DFT results

Crystal & Space group & System & Method & Result \\
\hline
Sc$_{2}$NiAl & No. 25 & - & r2SCAN & ε$_{1}$ at 633 nm 4.4; optical dielectric constant (imaginary part, 633 nm) 15 \\
C$_{14}$H$_{8}$Mn$_{2}$N$_{12}$W & No. 2 & - & r²SCAN+rVV10 & Mn 3d orbital occupancy per atom 5.2; centroid of the occupied Mn 3d PDOS (E$_{VBM}$ = 0) -2.24 eV; W 5d orbital occupancy per atom 4.7; centroid of the occupied W 5d PDOS (E$_{VBM}$ = 0) -4.56 eV; C 2p orbital occupancy per atom 2.6; centroid of the occupied C 2p PDOS (E$_{VBM}$ = 0) -5.24 eV \\
Ti$_{4}$Ge$_{2}$CN & No. 164 & - & r2SCAN & Fermi-level DOS projected onto Ti 3d orbitals (per eV per Ti atom) 0.65; Fermi-level DOS projected onto Ge 4s orbitals (per eV per Ge atom) 0.015; Fermi-level DOS projected onto Ge 4p orbitals (per eV per Ge atom) 0.20; Fermi-level DOS projected onto C 2p orbitals (per eV per C atom) 0.036; Fermi-level DOS projected onto N 2p orbitals (per eV per N atom) 0.054 \\
CaMn$_{2}$HfO$_{6}$ & No. 146 & - & r²SCAN+U & opposite-spin valence band edge below the VBM 1.87 eV; absolute difference between majority- and minority-spin CBM energies 1.64 eV \\
Mo$_{2}$CuAl$_{5}$ & No. 123 & - & r2SCAN & calculated energy gap 0.00 eV \\
CeTh$_{2}$N$_{4}$ & No. 55 & - & r2SCAN & average partial charge on cerium by Bader partitioning 2.07 e; average partial charge on thorium by Bader partitioning 2.36 e; average partial charge on nitrogen by Bader partitioning -1.70 e \\
SrYInBr$_{6}$ & No. 163 & - & r²SCAN+rVV10 & energy above the convex hull 44 meV per atom; cohesive energy 3.86 eV/atom; mass density 3.86 g cm⁻³ \\
Na$_{4}$IrO$_{5}$ & No. 79 & - & r2SCAN & electron DOS mass m$_{de}$ 5.1 m_e; conduction band effective density of states N$_{c}$ at 300 K 2.9e+20 cm⁻³; CB1–CB2 separation within the CBM spin channel 0.34 eV; effective mass (holes) 12 m_e; valence-band density-of-states effective mass 9.0 m_e; hole effective density of states (Nv) at 300 K 6.8e+20 cm⁻³ \\
Sc$_{4}$Mg$_{5}$Zr$_{4}$ & No. 87 & - & r2SCAN & size of the Zr NMR quadrupolar coupling C$_{Q}$ 20.3 MHz; highest nuclear quadrupole resonance frequency of zirconium 5.62 MHz \\
RaHgO$_{2}$ & No. 166 & - & r²SCAN+rVV10 & heat of formation -1.70 eV/atom \\
FeNi3Pd6 & P21/m & 57Fe Mössbauer spectrum & r2SCAN & iron isomer shift referenced to α-Fe foil 0.17 mm/s; Mössbauer quadrupole splitting of iron -0.11 mm/s; iron electric field gradient (V$_{zz}$) -0.61 ×10²¹ V/m²; electric field gradient asymmetry η at the iron nucleus 0.59; sphere-integrated spin moment of Fe 3.46 μ_B \\
SrBi$_{2}$O$_{4}$ & No. 80 & - & r2SCAN & bulk elastic modulus 52 GPa \\
Sr$_{2}$ZnGa$_{4}$Al$_{3}$ & No. 115 & - & r2SCAN & Fermi-level DOS projected onto Sr 4d orbitals (per eV per Sr atom) 0.18; Fermi-level DOS projected onto Zn 3d orbitals (per eV per Zn atom) 0.010; Fermi-level DOS projected onto Ga 4s orbitals (per eV per Ga atom) 0.039; Fermi-level DOS projected onto Ga 4p orbitals (per eV per Ga atom) 0.24; Fermi-level DOS projected onto Al 3p orbitals (per eV per Al atom) 0.12 \\
AgTe$_{5}$ & No. 63 & - & r²SCAN+rVV10 & reflectivity at 450 nm 83 %; reflectivity at 550 nm 83 %; reflectivity at 633 nm 83 %; reflectivity at 650 nm 82 % \\
LaYTe$_{6}$ & No. 38 & - & r²SCAN+rVV10 & volume per atom 31.2 Å^3/atom \\
Sc6In2N & Fm-3m & - & r2SCAN & bulk elastic modulus 81 GPa \\